{"compound": "InGaPSb", "space_group": "P3m1", "system": "-1.2% biaxial strain in the (0001) plane", "method": "LDA", "remark": "without LO-TO splitting", "highest phonon wavenumber at q = 0 (without LO–TO splitting) [1/cm]": 343}
{"compound": "Zn2NI", "space_group": "P3m1, no. 156", "method": "PBE+D3(BJ)", "lattice parameter a [Å]": 3.617, "c [Å]": 6.896, "theoretical density [g/cm3]": 5.775, "nearest-neighbor distance averaged over all atoms [Å]": 2.145}
{"compound": "Ru2ThGe2", "space_group": "I4/mmm, no. 139", "system": "uniaxially strained by -0.8% along [110]", "method": "r²SCAN", "electronic density of states near the Fermi level (within about 0.2 eV) [states/eV per atom]": 0.446, "strain energy [meV atom⁻¹]": 0.986, "σ (uniaxial, tension positive) [GPa]": -2.113}
{"compound": "L12 Ni3Si", "system": "+2% equibiaxial strain in (001), other strain components zero", "method": "GGA-PBEsol", "frequency of the lowest Γ-point optical mode (negative values denote imaginary frequencies) [1/cm]": 186.3}
{"compound": "ordered Zr0.25Ti0.75O2", "space_group": "P2, no. 3", "system": "uniaxially strained by +0.8% along [001]", "method": "GGA-PBEsol", "hole effective mass mh* harmonically averaged over directions [m_0]": 2.191, "strain energy [meV atom⁻¹]": 0.494, "σ (uniaxial, tension positive) [GPa]": 1.914}
{"compound": "Fe2CoNi", "space_group": "Pmmm", "system": "+1% biaxial strain in the (100) plane", "method": "MACE-MPA-0 (machine-learned potential)", "mean atomic volume [Å^3/atom]": 11.6}
{"compound": "Ni2Pt3CoFe2", "space_group": "Pmmm, no. 47", "method": "EAM (force field)", "frequency of the lowest Γ-point optical mode (negative values denote imaginary frequencies) [1/cm]": 82.43}
{"compound": "ordered AlAs0.5Sb0.5", "space_group": "R3m, no. 160", "system": "ε_biax = +1% in the (0001) plane", "method": "PET-OMat-S+D3(BJ) (machine-learned potential)", "mean atomic volume [Å^3/atom]": 26.3}
{"compound": "Pb2BiTaO6", "space_group": "Amm2", "system": "+2.4% biaxial strain in the (001) plane", "method": "SevenNet-0 (machine-learned potential)", "mean atomic volume [Å^3/atom]": 17.9}
{"compound": "Ge2N2O", "space_group": "C2/m", "method": "MACE-MPA-0 (machine-learned potential)", "polycrystalline shear modulus in the Voigt-Reuss-Hill approximation [GPa]": 99.86, "isotropic Young's modulus in the Voigt–Reuss–Hill (VRH) scheme [GPa]": 250.1, "total energy with respect to the Cmc21 structure [meV atom⁻¹]": 131.3}
{"compound": "CdNiTi", "space_group": "P-62m, no. 189", "method": "GGA-PBEsol", "electronic density of states near the Fermi level (within about 0.2 eV) [states/eV per atom]": 1.048}
{"compound": "GeSiN2O", "space_group": "Cc", "method": "rVV10", "remark": "doubtful", "hole effective mass mh* harmonically averaged over directions [m_0]": 2.389}